DFT results

* AlK3O3 [No. 12], point defect Pb_{Al}, 1 of 4 replaced: SevenNet-l3i5+D3(BJ) (machine-learned potential) ΔE_sub 5.94 eV
* Al2CoCuNi [No. 156], point defect Au_{Cu}, 1 of 6 replaced: SCAN+rVV10 (remark: doubtful: it includes the strain energy of another functional's geometry) ΔE_sub -0.57 eV